## nickel indium antimonide Ni$_{2}$InSb (Pmn2$_{1}$), ε_[010] = -1.5%, uniaxial
GGA-PBE results
cell length a: 3.794 angstrom
unit-cell edge length b: 6.060 angstrom
unit cell dimension c: 5.965 angstrom
density ρ: 8.572 g/cm3
mean nearest-neighbour distance: 2.566 angstrom
d$_{min}$(Ni–first shell): 2.497 angstrom